First-principles data

Formula  Symmetry  Case  Method  Remark  Result
VSi2  #180  C40 phase, pure shear stress on the (0001) plane in the [01-10] direction  r2SCAN meta-GGA  -  volumetric strain at a shear strain of 1.4% 0.0 %; volumetric strain at a shear strain of 3.5% 0.0 %; volumetric strain at a shear strain of 7% 0.1 %; volumetric strain at a shear strain of 10.5% 0.1 %; volumetric strain at a shear strain of 14% 0.3 %; volumetric strain at a shear strain of 17.5% 0.6 %
GaSb  F-43m  in shear on (110) along [1-10], other stresses relaxed  r2SCAN meta-GGA  -  volumetric strain at a shear strain of 21% -0.8 %; volumetric strain at a shear strain of 24.5% -1.3 %; volumetric strain at a shear strain of 28% -1.9 %; volumetric strain at a shear strain of 31.5% -2.6 %; volumetric strain at a shear strain of 35% -3.5 %; volumetric strain at a shear strain of 38.5% -4.5 %
Si2N2O  #36  sinoite-type structure with c < b < a, uniaxial tensile loading along [001], all other stress components relaxed to zero  r2SCAN meta-GGA  -  volume change at 1% tensile strain 0.8 %; volume change at 2.5% tensile strain 1.9 %; volume change at 5% tensile strain 3.9 %; volume change at 7.5% tensile strain 5.7 %; volume change at 10% tensile strain 7.5 %; volume change at 12.5% tensile strain 9.4 %
TiAl  P4/mmm  L10 structure, in shear on (001) along [100], other stresses relaxed  r2SCAN meta-GGA  run without spin, though a magnetic state lies lower at the highest stress; past the first instability in r2SCAN  volumetric strain at a shear strain of 21% 3.2 %; volumetric strain at a shear strain of 22% 3.4 %; volumetric strain at a shear strain of 22.8% 3.5 %; volumetric strain at a shear strain of 23.6% 3.6 %
Ru  P63/mmc  ordered alloy with Co on 1 of 16 Ru sites, neutral Ru15Co cell of symmetry P-6m2, in tension along [0001], other stresses relaxed  r2SCAN meta-GGA  -  volume change at 1% tensile strain 0.5 %; volume change at 2.5% tensile strain 1.4 %; volume change at 5% tensile strain 3.0 %; volume change at 7.5% tensile strain 4.6 %; volume change at 8.8% tensile strain 5.5 %; volume change at 9.3% tensile strain 5.8 %
Cu  #225  ordered alloy with Rh on 1 of 16 Cu sites, charge-neutral Cu15Rh supercell (Im-3m) under uniaxial tensile stress along [110]  r2SCAN meta-GGA  -  volume change at 1% tensile strain 0.3 %; volume change at 2.5% tensile strain 0.7 %; volume change at 5% tensile strain 1.3 %; volume change at 6.2% tensile strain 1.4 %; volume change at 7.5% tensile strain 1.5 %; volume change at 8.8% tensile strain 1.6 %
Mo  #229  ordered alloy with W on 1 of 16 Mo sites, uncharged Mo15W ordered cell, symmetry Pm-3m, pulled along [100] under uniaxial stress  r2SCAN meta-GGA  -  volume change at 15% tensile strain 5.7 %
SnCu3  #59  Strukturbericht D0_a, b < c < a setting, shearing along [001] on (010), other stresses held at zero  r2SCAN meta-GGA  -  volumetric strain at a shear strain of 13.1% 0.5 %; volumetric strain at a shear strain of 14% 0.5 %
TiN  #225  ordered alloy with Mo on 1 of 8 Ti sites, neutral Ti7MoN8 cell of symmetry Fm-3m, in tension along [100], other stresses relaxed  r2SCAN meta-GGA  -  volume change at 15% tensile strain 10.1 %; volume change at 17.5% tensile strain 11.7 %
NaCl  #225  stretched along [100], otherwise unconstrained  r2SCAN meta-GGA  past the first instability in r2SCAN  volume change at 14.4% tensile strain 10.6 %; volume change at 15% tensile strain 11.0 %; volume change at 15.6% tensile strain 11.5 %; volume change at 16.2% tensile strain 12.0 %; volume change at 17.5% tensile strain 12.9 %; volume change at 20% tensile strain 15.0 %
Al3Nb  #139  D022 lattice held at a constant hydrostatic tension of 2 GPa and strained in tension along [001], other stresses relaxed, stress and strain counted from the hydrostatically loaded state  r2SCAN meta-GGA  -  volume change at 15% tensile strain 12.7 %
BaF2  Fm-3m  fluorite-type structure, in tension along [110], other stresses relaxed  r2SCAN meta-GGA  past the first instability in r2SCAN  volume change at 32.5% tensile strain 20.4 %
ZnS  #216  stretched along [111], otherwise unconstrained  r2SCAN meta-GGA  -  volume change at 13.8% tensile strain 9.3 %; volume change at 15% tensile strain 10.7 %; volume change at 17.5% tensile strain 14.1 %
W  #223  A15 phase, pure shear stress on the (011) plane in the [100] direction  r2SCAN meta-GGA  -  volumetric strain at a shear strain of 21% 1.1 %; volumetric strain at a shear strain of 24.5% 1.5 %; volumetric strain at a shear strain of 25.8% 1.6 %; volumetric strain at a shear strain of 28% 1.8 %; volumetric strain at a shear strain of 31.5% 2.3 %
ZrC  #225  sheared along [110] on (001), cell otherwise free to relax  r2SCAN meta-GGA  -  volumetric strain at a shear strain of 21% 0.0 %; volumetric strain at a shear strain of 24.5% 0.2 %; volumetric strain at a shear strain of 28% 0.6 %; volumetric strain at a shear strain of 31.5% 1.1 %
InP  #216  ordered alloy with Ge on 1 of 8 In sites, In7GeP8 (F-43m), uncharged cell, pure shear stress on (111) along [11-2], other stresses zero  r2SCAN meta-GGA  -  volumetric strain at a shear strain of 21% -2.3 %; volumetric strain at a shear strain of 24.5% -3.1 %; volumetric strain at a shear strain of 28% -3.9 %; volumetric strain at a shear strain of 31.5% -4.7 %; volumetric strain at a shear strain of 35% -5.7 %; volumetric strain at a shear strain of 38.5% -6.7 %
Pt2Si  #139  stretched along [001], otherwise unconstrained  r2SCAN meta-GGA  -  volume change at 1% tensile strain 0.4 %; volume change at 2.5% tensile strain 1.0 %; volume change at 5% tensile strain 2.1 %; volume change at 7.5% tensile strain 3.2 %; volume change at 10% tensile strain 4.3 %; volume change at 12.5% tensile strain 5.6 %
TaKO3  #221  cubic perovskite, uniaxial tension along [111], lateral stresses relaxed  r2SCAN meta-GGA  run without spin, though a magnetic state lies lower at the highest stress; past the first instability in r2SCAN  volume change at 30% tensile strain 15.7 %; volume change at 32.5% tensile strain 17.4 %; volume change at 35% tensile strain 19.2 %; volume change at 37.5% tensile strain 21.1 %; volume change at 40% tensile strain 23.0 %; volume change at 42.5% tensile strain 25.0 %
ZrN  #225  under uniaxial compression along [100], all other stress components relaxed  r2SCAN meta-GGA  past the first instability in r2SCAN  relative volume change at 23.5% compressive strain -7.7 %; relative volume change at 24% compressive strain -6.7 %; relative volume change at 24.7% compressive strain -5.6 %; relative volume change at 25% compressive strain -3.2 %
RuSi  #221  sheared along [1-10] on (110), cell otherwise free to relax  r2SCAN meta-GGA  -  volumetric strain at a shear strain of 1.4% 0.0 %; volumetric strain at a shear strain of 3.5% 0.1 %; volumetric strain at a shear strain of 7% 0.3 %; volumetric strain at a shear strain of 10.5% 0.6 %
AlCo  #221  [111] tensile test at a constant confining pressure of 8 GPa, other stresses relaxed, stress and strain measured from the hydrostatically compressed state  r2SCAN meta-GGA  run without spin, though a magnetic state lies lower at the highest stress  volume change at 1% tensile strain 0.6 %; volume change at 2.5% tensile strain 1.5 %; volume change at 5% tensile strain 3.1 %; volume change at 7.5% tensile strain 4.5 %; volume change at 10% tensile strain 5.9 %; volume change at 12.5% tensile strain 7.3 %
AlN  #186  ordered alloy with B on 1 of 4 Al sites, wurtzite structure, neutral Al3BN4 supercell, space group Cm, B occupying complete (0001) planes, sheared on (10-10) along [-12-10], all other stress components relaxed  r2SCAN meta-GGA  the cell distorts with no load, and only one orientation of that was followed; B has broken a bond, so the cell is no longer wurtzite  volumetric strain at a shear strain of 21% -1.6 %; volumetric strain at a shear strain of 22.8% -2.0 %; volumetric strain at a shear strain of 24.5% -2.5 %
TiSi2  #63  C49, axes ordered a < c < b, [100] uniaxial tension, transverse and shear stresses relaxed  r2SCAN meta-GGA  -  volume change at 1% tensile strain 0.5 %; volume change at 2.5% tensile strain 1.2 %; volume change at 5% tensile strain 2.6 %; volume change at 7.5% tensile strain 3.8 %; volume change at 10% tensile strain 5.0 %; volume change at 12.5% tensile strain 6.0 %
GaN  #216  sheared along [1-10] on (111), cell otherwise free to relax  r2SCAN meta-GGA  -  volumetric strain at a shear strain of 21% -1.6 %; volumetric strain at a shear strain of 24.5% -2.2 %; volumetric strain at a shear strain of 28% -3.0 %; volumetric strain at a shear strain of 31.5% -3.8 %; volumetric strain at a shear strain of 35% -4.6 %; volumetric strain at a shear strain of 36.5% -5.0 %